formula; case; theory; remark; Fermi level at the +2/+1 charge-state crossover, relative to the monolayer WSe2 VBM [eV]
O vacancy near the interface of amorphous Al2O3 on single-layer WSe2; d = 2.1 Å from interface 1 into a-Al2O3, local coordination 3 × Al; r2SCAN+rVV10; "one site in one model; one charge is only metastable; not converged with the cell's size; a lower structure may be missing; the same calculation in HSE06 missed its lab check"; 1.72